DFT results

Q: What does r2SCAN give for B on Ga's site next to Be on Ga's site in wurtzite GaN (P63mc) (charge 0, Cs symmetry, local vibrational mode: the 6th highest of 11, in a phonon gap)?
A: The fractional contribution to the kinetic energy of the mode from one nitrogen atom located 1.69 Å from the defect beryllium is 0.29, the mode kinetic energy fraction on the defect Be is 0.20, the fractional contribution to the kinetic energy of the mode from one nitrogen atom located 1.70 Å from the defect beryllium is 0.12, the fractional contribution to the kinetic energy of the mode from one nitrogen atom located 1.71 Å from the defect beryllium is 0.07, the fractional contribution to the kinetic energy of the mode from one nitrogen atom located 1.65 Å from the defect boron is 0.03 and the fractional contribution to the kinetic energy of the mode from one nitrogen atom located 1.67 Å from the defect boron is 0.02.

Task: estimate the r2SCAN result for interstitial O next to a P-on-Si substitution in 4H-SiC (P63mc, No. 186) (4H polytype, charge -1, Cs symmetry, local vibrational mode: the 3rd highest of 5, in a phonon gap).
Answer: squared amplitude of the normalised mass-weighted eigenvector on a C atom 1.88 Å from the defect P, larger of 2 such values 0.46, fraction of the mode's kinetic energy on a C atom 1.88 Å from the defect's P atom (smaller fraction of 2 such atoms) 0.10, mode kinetic energy fraction on the defect P 0.09, squared amplitude of the normalized mass-weighted eigenvector on a nearby C atom (larger value of 2 such atoms) 0.06, fractional contribution of a nearby carbon atom to the kinetic energy of the mode (lesser of 2 such contributions) 0.06 and fraction of the mode's kinetic energy on a Si atom 1.80 Å from the defect's O atom 0.05

Task: estimate the r2SCAN result for interstitial H next to a Ta-on-Hf substitution in ferroelectric orthorhombic HfO2 (charge -2, C1 symmetry, local vibrational mode: the 3rd highest of 3).
Answer: mode kinetic energy fraction on the defect H 0.87 and fractional contribution to the kinetic energy of the mode from one oxygen atom located 2.20 Å from the defect hydrogen 0.04

Q: What does r2SCAN give for interstitial O next to S at a substitutional site in diamond-cubic Ge (at the measured lattice, charge +2, Cs symmetry, local vibrational mode: the 3rd highest of 3)?
A: The mode kinetic energy fraction on the defect S is 0.67, the fraction of the mode's kinetic energy on a Ge atom 2.39 Å from the defect's S atom is 0.09, the squared amplitude of the normalised mass-weighted eigenvector on a Ge atom 2.57 Å from the defect S, larger of 2 such values is 0.03, the fraction of the mode's kinetic energy on a Ge atom 2.57 Å from the defect's S atom (smaller fraction of 2 such atoms) is 0.03, the fraction of the mode's kinetic energy on a Ge atom 1.80 Å from the defect's O atom is 0.03 and the vibration angle of the defect's S atom from a ⟨110⟩ direction is 9 deg.

Q: What does r2SCAN give for Cl on Se's site next to Li on Zn's site in zinc-blende ZnSe (F-43m) (charge 0, C3v symmetry, local vibrational mode: the 2nd highest of 2)?
A: The mode kinetic energy fraction on the defect Li is 0.90, the fraction of the mode's kinetic energy on a Cl atom 2.45 Å from the defect's Li atom is 0.03 and the vibration angle of the defect's Li atom from a ⟨111⟩ direction is 0 deg.

Q: What does r2SCAN give for interstitial H next to a Cl-on-Se substitution in 2H-WSe2 (2H polytype, at the measured lattice, charge -1, Cs symmetry, local vibrational mode: the 2nd highest of 3)?
A: The mode kinetic energy fraction on the defect H is 0.99 and the inclination to the c axis of the motion of the hydrogen atom in the defect is 10 deg.

Q: What does r2SCAN give for a Ga-on-Al substitution next to a C-on-Al substitution in alpha-Al2O3 (R-3c, No. 167) (charge +2, C1 symmetry, local vibrational mode: the highest of 3)?
A: The mode kinetic energy fraction on the defect C is 0.75, the fractional contribution to the kinetic energy of the mode from one oxygen atom located 1.29 Å from the defect carbon is 0.16, the fractional contribution to the mode's kinetic energy from the larger contributor of 2 oxygen atoms 1.30 Å from the defect's carbon is 0.05, the fractional contribution to the mode's kinetic energy from the smaller contributor of 2 oxygen atoms 1.30 Å from the defect's carbon is 0.02 and the inclination to the c axis of the motion of the carbon atom in the defect is 88 deg.

Q: What does r2SCAN give for P on the In site next to a Be-on-In substitution in cubic InP (F-43m, No. 216) (charge 0, Cs symmetry, local vibrational mode: the highest of 13 found about its light atoms) (remark: further local modes may be missing)?
A: The mode kinetic energy fraction on the defect Be is 0.82, the squared amplitude of the normalised mass-weighted eigenvector on a P atom 2.24 Å from the defect Be, larger of 2 such values is 0.08, the fraction of the mode's kinetic energy on a P atom 2.24 Å from the defect's Be atom (smaller fraction of 2 such atoms) is 0.08 and the vibration angle of the defect's Be atom from a ⟨110⟩ direction is 0 deg.

Task: estimate the r2SCAN result for interstitial H next to a Hf-on-Al substitution in rhombohedral LaAlO3 (charge +1, C1 symmetry, local vibrational mode: the highest of 4, an asymmetric La-H-La stretch) (remark: may depend on the cell's size and k-points).
Answer: mode kinetic energy fraction on the defect H 0.97 and inclination to the c axis of the motion of the hydrogen atom in the defect 72 deg

Task: estimate the r2SCAN result for interstitial H next to a vacant B site in BN (F-43m, No. 216) (charge -2, C3v symmetry, local vibrational mode: the only one, mainly a stretch of N-H).
Answer: mode kinetic energy fraction on the defect H 0.93, fractional contribution to the kinetic energy of the mode from one nitrogen atom located 1.05 Å from the defect hydrogen 0.07 and vibration angle of the defect's H atom from a ⟨111⟩ direction 0 deg

Q: What does r2SCAN give for an Y-on-Al substitution next to a B-on-Al substitution in wurtzite AlN (charge -1, Cs symmetry, local vibrational mode: the highest of 3, mainly a stretch of N-B)?
A: The mode kinetic energy fraction on the defect B is 0.58, the fractional contribution to the kinetic energy of the mode from one nitrogen atom located 1.52 Å from the defect boron is 0.26, the fractional contribution to the mode's kinetic energy from the larger contributor of 2 nitrogen atoms 1.60 Å from the defect's boron is 0.03, the fractional contribution to the mode's kinetic energy from the smaller contributor of 2 nitrogen atoms 1.60 Å from the defect's boron is 0.03 and the inclination to the c axis of the motion of the boron atom in the defect is 17 deg.

Q: What does r2SCAN give for Al on Y's site next to interstitial O in cubic Y2O3 (Ia-3) (charge 0, C1 symmetry, local vibrational mode: the 2nd highest of 2, mainly a stretch of O-Al) (remark: may lie within the host's longitudinal optical band)?
A: The fractional contribution to the kinetic energy of the mode from one oxygen atom located 1.84 Å from the defect aluminum is 0.49 and the mode kinetic energy fraction on the defect Al is 0.17.